WC run on α-PbO2-type germanium dioxide (Pbcn), Bi-for-Ge substitution, 1 in 8 (remark: doubtful) finished: net spin moment of the cell = 0.265 μB, largest spin moment on one atom = 0.058 μB
HSE06 run on WVO4 (Pbcn), (010) surface, 16.6 Å film (remark: not the ground state; doubtful: it includes the strain energy of another functional's geometry) finished: surface energy = 0.87 J/m²
PET-OMat-S (machine-learned potential) run on LaYCu2Si2 (11-20) surface (P-3m1), 4.1 Å film (remark: doubtful: the cells may differ in a second way, such as a distortion that only some of them made, so their differences needn't come from the stated change) finished: surface energy = 1.25 J/m²
SG4 run on ZnO (F-43m), H substituting for O, 12.5% H finished: calculated widest gap near the Fermi level = 1.525 eV, calculated gap between filled and empty levels = 0.000 eV [expt.: undoped ZnO (zinc blende, F-43m): band gap 3.27 eV]
PBEsol+SOC run on TmH3 (P63/mmc) finished: density of states within about 0.2 eV of the Fermi level = 1.886 states/eV per atom, largest spin moment on one atom = 1.468 μB, largest orbital moment on one atom, in size = 2.524 μB
HSEsol+SOC run on LaBiO2Se (P21/m) finished: calculated smallest direct gap = 2.769 eV
HSE06 run on ScInAlN3 (C2/c), (010) surface, 14.0 Å film (remark: doubtful: it includes the strain energy of another functional's geometry) finished: surface energy = 2.32 J/m²
BEEF-vdW run on La2AgIn3 (P3m1), neutral La-site vacancy (site 2 of 2), 36-atom cell finished: density of states within about 0.4 eV of the Fermi level = 0.619 states/eV per atom
PBEsol run on CaMo2O4 (Cmcm), neutral Mo-site vacancy, 42-atom cell finished: density of states within about 0.4 eV of the Fermi level = 0.369 states/eV per atom
r2SCAN+D3(BJ) run on Sn4GeSSe9 (P1), neutral Se interstitial, 30-atom cell, from the pure elements (remark: doubtful: it includes the strain energy of another functional's geometry) finished: defect formation energy = 1.39 eV
r2SCAN run on InGaAl5P7 (R3m), neutral Al vacancy (site 2 of 5), 42-atom cell, from the pure elements finished: defect formation energy = 3.83 eV
HSE06 run on Cd2Hg5Te7 (I-4m2), neutral Hg vacancy (site 3 of 3), 28-atom cell (remark: doubtful: the moment doesn't fit the electron count, so bands are partly filled on this k-mesh) finished: calculated widest gap near the Fermi level = 0.346 eV, calculated gap between filled and empty levels = 0.000 eV, net spin moment of the cell = 0.750 μB, largest spin moment on one atom = 0.126 μB
HSE06 run on V7Si (I4/mmm) finished: calculated band gap = 0.00 eV
LDA run on BaSrCu2Si2 (P-3m1) finished: density of states within about 0.2 eV of the Fermi level = 0.677 states/eV per atom
HSE12s run on YWN3 (C2/m), (010) surface, 7.1 Å film finished: electron affinity = 3.42 eV
r2SCAN run on Hf2WTiO8 (010) surface (Cmm2), 10.1 Å film finished: mean distance to the nearest neighbour = 1.956 Å, distance between the film's outermost nuclei = 9.326 Å, shortest distance between two atoms = 1.815 Å
vdW-DF3-opt1 run on TiVMo6 (P4/mmm) finished: density of states within about 0.4 eV of the Fermi level = 0.658 states/eV per atom
PBEsol run on Ni2AgCuAl4 (Pmm2) finished: density of states within about 0.4 eV of the Fermi level = 0.312 states/eV per atom
r2SCAN run on In2Ga4P3Sb3 (P3m1), neutral antisite Sb on the In sublattice (next to 3 P and 1 Sb), 48-atom cell finished: mean outward shift of the defect site's first shell of neighbours = 0.119 Å, largest shift of a host atom = 0.149 Å
MS0 run on InGa2As3 (Pmm2), Si-for-Ga substitution (site 2 of 3), 1 in 8 finished: calculated gap between filled and empty levels = 0.000 eV
MACE-MPA-0 (machine-learned potential) run on Mg5Au4Ge (P4/mmm) finished: bulk modulus = 66 GPa
PBEsol run on Zr5N2 (P-1), Hf-for-Zr substitution (site 2 of 3), 1 in 20 finished: density of states within about 0.4 eV of the Fermi level = 0.700 states/eV per atom
PBEsol run on In3Al2P3Sb2 (Cm), neutral P-site vacancy (next to 1 Al and 3 In), 30-atom cell, from the pure elements finished: defect formation energy = 2.64 eV
r2SCAN+SOC run on CsCoF3 (11-20) surface (P63/mmc), 6.2 Å film finished: net moment = 0.60 μB per atom
r2SCAN run on PtIn6 (P4/mmm), Pd substituting for Pt, 1 in 4 finished: density of states within about 0.4 eV of the Fermi level = 0.445 states/eV per atom
PBEsol run on HgPb2Br4 (C2/m) finished: energy of formation = -0.83 eV per atom
optB86b-vdW run on NbZnGa (100) surface (P4/nmm), 9.2 Å film finished: density of states within about 0.2 eV of the Fermi level = 0.597 states/eV per atom
WC run on SrO4Cl2, neutral O-site vacancy in a sheet, 28-atom cell (remark: doubtful) finished: electron affinity = 2.46 eV
LDA run on MnNiS4 (Imma), N-for-S substitution (next to 2 Mn and 1 Ni), 12.5% N (remark: not the ground state) finished: density of states within about 0.4 eV of the Fermi level = 0.485 states/eV per atom, spin polarisation near the Fermi level = -6.43 %, net spin moment of the cell = 4.111 μB, largest spin moment on one atom = 2.197 μB
N12 run on HfFeGe (P4/nmm), (001) surface, 6.2 Å film (remark: doubtful: the gap is so narrow that the bands may be crossed or inverted) finished: calculated band gap = 0.14 eV
HSE06 run on NiFe, (110)-cut slab, about 10 Å thick ({110} on the underlying cubic axes), with Co for the outermost Fe finished: work function = 4.07 eV
r2SCAN+D3(BJ) run on NbS2 (P-6m2), As substituting for S (site 3 of 4), 1 in 24 finished: density of states within about 0.4 eV of the Fermi level = 0.699 states/eV per atom